Q: What does transition-state theory on rev-vdW-DF2//r2SCAN+rVV10 give for the reaction O-H* + HfCpCl3 → O-Hf(C5H5)Cl2* + HCl (HfCpCl3 = trichloro(cyclopentadienyl)hafnium) on disordered RuO2/Ru(0001) with 3.8 OH nm⁻², a stand-in for ruthenium's native oxide (at a gas pressure of 10 Pa, in a 1.57 nm² simulation cell) (remark: this method missed its lab check on sticking probabilities; a higher saddle may lie on the way; a structure isn't fully relaxed; includes a change of the surface's moments; its electronic state is in doubt; one patch of a glass that a learned potential made; other bonds change too; with estimated vibrations)?
A: The log10 of the rate constant of the reaction from the adsorbed state in s⁻¹ (250 °C) is 1.1.

Q: What does transition-state theory on rev-vdW-DF2//r2SCAN+rVV10 give for the reaction MoCl5 → MoCl4* + Cl* at a full inhibitor layer of octylphosphonic acid (bound by OctPO3H2 → PC8H18O3* + ½ H2; 5.9 per nm²) on Mo (110), bare (at a gas pressure of 10 Pa, in a 1.54 nm² simulation cell) (remark: not checked against measurements; from a constrained structure, not a true saddle; the adsorbed precursor is ionized, so this holds only at about one per cell; the final products' energy is unknown; with estimated vibrations)?
A: The log10 of the net rate per site in s⁻¹, ignoring competing reactions (250 °C) is -72.9, the log10 of the net rate per site in s⁻¹, ignoring competing reactions (400 °C) is -56.9 and the log10 of the net rate per site in s⁻¹, ignoring competing reactions (550 °C) is -46.7.

Q: What does transition-state theory on optB88-vdW//r2SCAN+rVV10 give for the reaction [C6H5N]H* + AlH3(NMe3) → [C6H5N]AlH2(NMe3)* + H2 (AlH3(NMe3) = trihydrido(trimethylamine)aluminium) at a full inhibitor layer of aniline (bound by aniline → C6H6N* + ½ H2; 5.4 per nm²) on Cu (111), bare (at a gas pressure of 10 Pa, in a 1.48 nm² simulation cell) (remark: not checked against measurements; from a constrained structure, not a true saddle; the final products' energy is unknown; with estimated vibrations)?
A: The log10 of the net rate per site in s⁻¹, ignoring competing reactions (150 °C) is -50.6, the log10 of the net rate per site in s⁻¹, ignoring competing reactions (250 °C) is -41.0 and the log10 of the net rate per site in s⁻¹, ignoring competing reactions (350 °C) is -34.4.

Task: estimate the HSE06-D3(BJ)//r2SCAN+rVV10 result for the reaction Ru(C5H5)* + H2 → RuH* + CpH on β-Si3N4(0001) with 6.0 OH and 6.0 NH per nm², carrying the product of O-H* + RuCp2 → O-Ru(C5H5)* + CpH (1.50 nm² of surface per supercell) (remark: not checked against measurements; the slab has a lower form).
Answer: reaction energy (from the separated reactants to the separated products) 2.35 eV

Task: estimate the transition-state theory on optB88-vdW//r2SCAN+rVV10 result for the reaction O-H* + HfCl4 → O-HfCl3* + HCl at a full inhibitor layer of benzoic acid (bound by PhCOOH + OH* → C7H5O2* + H2O; 5.0 per nm²) on non-crystalline HfO2 with 6.7 surface OH groups per square nanometer (at a gas pressure of 10 Pa, in a 1.19 nm² simulation cell) (remark: not checked against measurements; from a constrained structure, not a true saddle; one patch of a glass that a learned potential made; with estimated vibrations).
Answer: log10 of the rate constant of the reaction from the adsorbed state in s⁻¹ (250 °C) -28.5

Q: What does transition-state theory on rev-vdW-DF2//r2SCAN+rVV10 give for the reaction MoOF4 → MoOF3* + F* at a full inhibitor layer of butanethiol (bound by BuSH → C4H9S* + ½ H2; 6.1 per nm²) on W (110), bare (at a gas pressure of 10 Pa, in a 1.48 nm² simulation cell) (remark: not checked against measurements; from a constrained structure, not a true saddle; the adsorbed precursor is ionized, so this holds only at about one per cell; the top may be a constrained point on the way into the layer; with estimated vibrations)?
A: The log10 of the net rate per site in s⁻¹, ignoring competing reactions (250 °C) is -11.0, the log10 of the net rate per site in s⁻¹, ignoring competing reactions (400 °C) is -8.6 and the log10 of the net rate per site in s⁻¹, ignoring competing reactions (550 °C) is -6.9.

Task: estimate the optB88-vdW//r2SCAN+rVV10 result for tricarbonyl(trimethylenemethane)ruthenium adsorbed on a full inhibitor layer of iodoethane (bound by EtI → C2H5* + I*; 1.7 per nm²) on bare TiN(100) surface (1.78 nm² of surface per supercell) (remark: not checked against measurements; its electronic state is in doubt).
Answer: molecular adsorption energy (negative if bound) -1.35 eV

Task: estimate the optB88-vdW//r2SCAN+rVV10 result for HfCl4 adsorbed on bare tetragonal W2N(001), β-Mo2N-type (1.46 nm² of surface per supercell) (remark: not checked against measurements; its electronic state is in doubt; the slab has a lower form).
Answer: molecular adsorption energy (negative if bound) -3.96 eV

Q: What does transition-state theory on rev-vdW-DF2//r2SCAN+rVV10 give for the reaction N-H* + Hf(NMe2)4 → N-Hf(NMe2)3* + HNMe2 (Hf(NMe2)4 = tetrakis(dimethylamido)hafnium) on θ-TaN(0001), with a full layer of NH in the places of the next N (0.89 nm² cell, gas at 10 Pa) (remark: this method missed its lab check on sticking probabilities; crowded by its periodic images; its electronic state is in doubt)?
A: The log10 of the reaction probability per collision (250 °C) is -12.5.

Task: estimate the transition-state theory on optB88-vdW//r2SCAN+rVV10 (no better than guessing on published processes) result for the initial uptake of tricarbonyl(trimethylenemethane)ruthenium with no inhibitor on Si0.5Ge0.5(100), with OH on each dimer's Si and H on its Ge, on alternate sides of the row versus amorphous SiO2 with 4.1 OH per nm² (P_prec = 10 Pa) (remark: r2SCAN+rVV10 missed its lab check on sticking probabilities; first steps on ideal surfaces, not a film's selectivity; one patch of a glass that a learned potential made; the limits are for a further step that takes 1 s or no time; the reference surface relaxed to a lower form; the slab has a lower form; this approach missed its lab check on selectivity; uptake on hydroxylated SiGe is rough).
Answer: lower limit of log10 of the uptake rate on hydroxylated SiGe over that on SiO2 (250 °C) -6.8, lower limit of log10 of the uptake rate on hydroxylated SiGe over that on SiO2 (350 °C) -7.8, upper limit of log10 of the uptake rate on hydroxylated SiGe over that on SiO2 (250 °C) -1.4 and upper limit of log10 of the uptake rate on hydroxylated SiGe over that on SiO2 (350 °C) 0.9

Task: estimate the transition-state theory on optB88-vdW//r2SCAN+rVV10 result for the reaction [C6H5N]H* + Ru(EtCp)2 → [C6H5N]Ru(EtCp)* + EtCpH (Ru(EtCp)2 = bis(ethylcyclopentadienyl)ruthenium) at a full inhibitor layer of aniline (bound by aniline → C6H6N* + H*; 2.7 per nm²) on unpassivated (010)-oriented NiSi (Pnma axes, with b the smallest lattice constant) (at a gas pressure of 10 Pa, in a 1.13 nm² simulation cell) (remark: not checked against measurements; from a constrained structure, not a true saddle; other bonds change too; the final products' energy is unknown; the slab has a lower form; with estimated vibrations).
Answer: log10 of the net rate per site in s⁻¹, ignoring competing reactions (150 °C) -29.0, log10 of the net rate per site in s⁻¹, ignoring competing reactions (250 °C) -23.7 and log10 of the net rate per site in s⁻¹, ignoring competing reactions (350 °C) -20.1

Task: estimate the rev-vdW-DF2//r2SCAN+rVV10 result for the reaction [C4H11O3Si]* + HfCl4 → Cl* + [C4H11O3Si]HfCl3* at a full inhibitor layer of butyltrihydroxysilane (bound by Si(nBu)(OH)3 → SiC4H11O3* + ½ H2; 5.1 per nm²), less one molecule per cell, on Ru (0001), bare (1.57 nm² of surface per supercell) (remark: not checked against measurements; the reference layer relaxed to a lower form).
Answer: reaction energy (from the separated reactants to the adsorbed products) -0.82 eV

Task: estimate the transition-state theory on ωB97M-V//r2SCAN+rVV10 result for the reaction Ru(EtCp)* + H2 → RuH* + EtCpH on methylated amorphous SiO2 (a model of SiOCH), with 2.8 Si-CH3 and 1.4 OH per nm², carrying the product of O-H* + Ru(EtCp)(NC4H4) → O-Ru(EtCp)* + pyrrole (at a gas pressure of 10 Pa, in a 1.45 nm² simulation cell) (remark: not checked against measurements; from a constrained structure, not a true saddle; one patch of a glass that a learned potential made; the reference surface relaxed to a lower form; the slab may have a lower form; with estimated vibrations).
Answer: log10 of the reaction probability per collision (250 °C) -25.7

Q: What does transition-state theory on optB88-vdW//r2SCAN+rVV10 give for the reaction Ge-H* + MoCl5 → Ge-MoCl4* + HCl on (2×1)-reconstructed Si0.5Ge0.5(100) with each dimer atom capped by one H (at a gas pressure of 10 Pa, in a 1.22 nm² simulation cell) (remark: r2SCAN+rVV10 missed its lab check on sticking probabilities; one random arrangement of the alloy)?
A: The log10 of the net rate per site in s⁻¹, ignoring competing reactions (150 °C) is 3.7, the log10 of the net rate per site in s⁻¹, ignoring competing reactions (250 °C) is 3.0, the log10 of the net rate per site in s⁻¹, ignoring competing reactions (350 °C) is 2.5 and the log10 of the net rate per site in s⁻¹, ignoring competing reactions (450 °C) is 2.2.

Q: What does transition-state theory on rev-vdW-DF2//r2SCAN+rVV10 give for the reaction Ru(tmm)(CO)3 → C7H5O3Ru* + H* (by C-H scission; Ru(tmm)(CO)3 = tricarbonyl(trimethylenemethane)ruthenium) on Ta (110), bare (at a gas pressure of 10 Pa, in a 1.23 nm² simulation cell) (remark: this method missed its lab check on sticking probabilities; the adsorbed molecule has a nearly broken bond)?
A: The log10 of the net rate per site in s⁻¹, ignoring competing reactions (150 °C) is 4.2, the log10 of the net rate per site in s⁻¹, ignoring competing reactions (250 °C) is 4.2, the log10 of the net rate per site in s⁻¹, ignoring competing reactions (350 °C) is 4.1 and the log10 of the net rate per site in s⁻¹, ignoring competing reactions (450 °C) is 4.1.

Task: estimate the optB88-vdW//r2SCAN+rVV10 result for the reaction Ru(dmbd)(CO)3 → Ru(dmbd)(CO)2* + CO (Ru(dmbd)(CO)3 = tricarbonyl(2,3-dimethylbutadiene)ruthenium) on 4H-SiC(0001), with one OH on each top Si atom (0.98 nm² cell) (remark: not checked against measurements; on the hexagonally stacked one of this polytype's two terraces).
Answer: reaction energy (from the separated reactants to the separated products) 0.90 eV

Task: estimate the transition-state theory on r2SCAN+rVV10 result for the reaction WOCl4 → WOCl3* + Cl* at a full inhibitor layer of aniline (bound by aniline + OH* → C6H6N* + H2O; 4.5 per nm²), less one molecule per cell, on amorphous Al2O3 with 7.2 OH per nm² (1.11 nm² cell, gas at 10 Pa) (remark: not checked against measurements; from a constrained structure, not a true saddle; one patch of a glass that a learned potential made; the product can fall back, so it assumes a further step that takes 1 s; the slab has a lower form; with estimated vibrations).
Answer: log10 of the net rate per site in s⁻¹, ignoring competing reactions (250 °C) -26.9, log10 of the net rate per site in s⁻¹, ignoring competing reactions (400 °C) -24.3 and log10 of the net rate per site in s⁻¹, ignoring competing reactions (550 °C) -22.6

Q: What does optB88-vdW//r2SCAN+rVV10 give for the reaction Si2H6 → SiH3* + SiH3* on 2×1-reconstructed Ge(100) with both atoms of each dimer terminated by one H apiece (1.28 nm² of surface per supercell) (remark: not checked against measurements)?
A: The reaction energy (from the separated reactants to the adsorbed products, with the surface annealed) is 0.94 eV.

Q: What does transition-state theory on optB88-vdW//r2SCAN+rVV10 (no better than guessing on published processes) give for the initial uptake of MoF6 with no inhibitor on bare CoSi2(111), ending in a Si-Co-Si trilayer versus amorphous Si3N4 with 4.3 NH2 and 4.3 NH per nm² (P_prec = 10 Pa) (remark: r2SCAN+rVV10 missed its lab check on sticking probabilities; first steps on ideal surfaces, not a film's selectivity; one patch of a glass that a learned potential made; the slab has a lower form; this approach missed its lab check on selectivity; uptake on CoSi2(111) may be too high)?
A: The log10 of the uptake rate on CoSi2(111) over that on Si3N4 (250 °C) is 0.5 and the log10 of the uptake rate on CoSi2(111) over that on Si3N4 (400 °C) is 1.8.